Simulation summary

| Crystal | Symmetry | Case | Theory | Result |
|---|---|---|---|---|
| vacancy-ordered double perovskite Cs2SnCl6 | - | - | DFT-LDA | mean electron mass 0.51 m_e |
| N2 Nb1 Ru1 | #187 | - | r2SCAN meta-GGA | energy of formation -0.13 eV/atom |
| LuBr2 | Fm-3m | - | GGA-PBEsol | density 7.139 g/cm³; mean distance to the nearest neighbour 2.935 Å; lattice constant a 6.779 Å; mean distance from the Br site to its 4 nearest neighbours 2.935 Å |
| ordered Sn0.5Si0.5O2 | #82 | -3.6% axial strain in the [001] direction | GLLB-SC | mean electron mass 0.68 m_e |